With r2SCAN, for the best-conducting or the mean polarisation, we obtain for In₄NbMoS₄ in Pm, #6 (wavelength: 633, thickness: 10) a lowest plasmon energy (best-conducting or mean polarization) of 9.14 eV.
With r2SCAN, for the best-conducting or the mean polarisation, we obtain for BaMg₂ in P6₃/mmc, #194 a lowest plasmon energy (best-conducting or mean polarization) of 8.78 eV.
With r2SCAN, for the best-conducting or the mean polarisation, we obtain for PdPb in P6₃/mmc, #194 a lowest plasmon energy (best-conducting or mean polarization) of 8.67 eV.
Calculations on TaCoSi in Pnma, #62 with r2SCAN+rVV10, for the best-conducting or the mean polarisation (remark: above a zero of ε1 at 0.15 eV that is too damped to count) yield a lowest plasmon energy (best-conducting or mean polarization) of 22.28 eV.